DFT results

B7Se2 (No. 12) by r2SCAN+rVV10 → density 3.76 g/cm³, energy above competing phases 28 meV/atom, cohesive energy 5.63 eV/atom, states at Fermi level 0.06 per eV per atom